DFT (r2SCAN) predicts that a Zn atom (bonded to 4 O; 3.79 Å from the defect) at an O vacancy holding one H (charge -1; as H on metal; the missing O was bonded to 1 In, 1 Ga and 2 Zn; nearest metals Ga at 1.7 Å, Zn at 1.9 Å, In at 2.4 Å, Zn at 2.5 Å and Ga at 3.5 Å) in InGaZnO4 (amorphous, quench rate = 3 K/ps) (remark: such values missed their lab check; a learned potential made the glass; it may ionize in a larger cell; metals trap two of the electrons, and in HSE06 such forms are almost never as stable as charge +1; the sign means little, as η is near 1) has a quadrupole coupling C_Q of ⁶⁷Zn of -29.4 MHz and a field-gradient asymmetry η of 0.93.